Computed values

MACE-MPA-0 (machine-learned potential) gives NTiW [P31m] an enthalpy of formation of -0.8 eV per atom.
MACE-MPA-0 (machine-learned potential) predicts that Li2O (lithium oxide) [P42/mnm] has an enthalpy of formation of -1.9 eV per atom. In the lab, Li2O (fluorite type, Fm-3m) shows a formation enthalpy of -142.4 kcal/mol (298 K).
MACE-MPA-0 (machine-learned potential) predicts that Ag4ScZr3 [I4mm] has an enthalpy of formation of -0.1 eV per atom.
PET-OMAD-S (machine-learned potential) gives Ga4S4SeTe [Imm2] an enthalpy of formation of -0.6 eV per atom.